Simulation summary

Q: What does HSE06 ΔSCF on r²SCAN+rVV10 geometries give for a surface Ga atom (bonded to 3 O, and to F of the adsorbate; 1.3 Å below the adsorbate-free surface's top heavy atom) beside reacted F2 (split into F (on Ga and Zn) and F (on Ga)) on am-InGaZnO4 with a surface OH concentration of 6.9 per nm² (surface coverage 0.86 nm⁻²) (remark: its lab check passed, but had no case like this; one small patch, and a learned potential made the glass; the surface is metastable, as it has a lower form; its calibration, in a metal, may not carry over; other products may be lower)?
A: The Ga 2p3/2 XPS binding energy referred to the vacuum level of the surface before adsorption and calibrated to a single measured peak is 1122.67 eV.

Task: estimate the r²SCAN ΔSCF on r²SCAN+rVV10 geometries result for a surface Ga atom (bonded to 3 As, and to Cl of the adsorbate; 0.2 Å below the adsorbate-free surface's top heavy atom) beside reacted SiCl4 (split into Cl3Si (on As) and Cl (on Ga)) on clean (110) surface of GaAs (surface coverage 0.74 nm⁻²) (remark: its lab check passed, but had no case like this; its calibration, in a metal, may not carry over; other products may be lower).
Answer: Ga 2p3/2 XPS binding energy referred to the vacuum level of the surface before adsorption and calibrated to a single measured peak 1122.00 eV

Task: estimate the r²SCAN ΔSCF on r²SCAN+rVV10 geometries result for a surface Ga atom (bonded to O and 3 N; 1.8 Å below the surface's top heavy atom; one of 12 alike) of (3OH + H2O)/GaN(0001) with one adsorbate on each top-layer Ga (remark: its lab check passed, but had no case like this; the slab has an unscreened polarization field; the surface is metastable, as it has a lower form; its calibration, in a metal, may not carry over).
Answer: Ga 2p3/2 binding energy (referenced to the vacuum level, calibrated to one measured line) 1122.17 eV

Q: What does HSE06 ΔSCF on r²SCAN+rVV10 geometries give for a Ga atom (bonded to 3 Cl, and to O of the surface) of intact adsorbed GaCl3 on amorphous Al2O3 with 7.2 OH per nm² (coverage 0.90 per nm²) (remark: its lab check passed, but had no case like this; one small patch, and a learned potential made the glass; the surface is metastable, as it has a lower form; its calibration, in a metal, may not carry over; a bond of the surface opens)?
A: The Ga 2p3/2 XPS binding energy referred to the vacuum level of the surface before adsorption and calibrated to a single measured peak is 1123.67 eV.

Task: estimate the r²SCAN ΔSCF on r²SCAN+rVV10 geometries result for a Ga atom (in ClGa; bonded to Cl, and to 3 Ru of the surface) of reacted GaCl3 (split into ClGa (on Ru) and 2 × Cl (on Ru)) on 0.25 ML O(hcp)/Ru(0001)-(2×2) (surface coverage 0.99 nm⁻²) (remark: its lab check passed, but had no case like this; its calibration, in a metal, may not carry over; other products may be lower).
Answer: Ga 2p3/2 binding energy (referenced to the Fermi level, calibrated to one measured line) 1116.72 eV

Task: estimate the PBEsol ΔSCF on r²SCAN+rVV10 geometries result for a Ga atom (bonded to 4 Mo of the surface) of reacted GaCl3 (split into Ga (on Mo) and 3 × Cl (on Mo)) on adsorbate-free Mo (110) facet (surface coverage 0.89 nm⁻²) (remark: its lab check passed, but had no case like this; its calibration, in a metal, may not carry over; other products may be lower).
Answer: Ga 2p3/2 binding energy (referenced to the Fermi level, calibrated to one measured line) 1115.67 eV

Task: estimate the r²SCAN ΔSCF on r²SCAN+rVV10 geometries result for a Ga atom (bonded to 3 C, and to O of the surface) of intact adsorbed GaMe3 on α-quartz SiO2(0001) with 9.7 geminal silanols per nm² (coverage 0.70 per nm²) (remark: its lab check passed, but had no case like this; its calibration, in a metal, may not carry over).
Answer: Ga 2p3/2 XPS binding energy referred to the vacuum level of the surface before adsorption and calibrated to a single measured peak 1122.01 eV